First-principles data

CdSn5Te2S4 (space group C2/m); SevenNet-l3i5 (machine-learned potential); highest zone-centre vibration of the computed cell 182.8 cm⁻¹
KAg3Cl6 (space group Cmmm); hybrid DFT (HSE06); calculated band gap 0.00 eV